Hf2NbO6 (P-3m1) by GGA-PBEsol → lowest optical phonon at the zone centre (negative if imaginary) 85.49 cm⁻¹
In₂GaP₃ (Cm), ε_biax = -1.5% in the (001) plane by LDA → hole mass (harmonic mean over directions) 0.163 m_e, energy relative to the unstrained cell 5.413 meV/atom, mean in-plane stress, positive in tension -2.509 GPa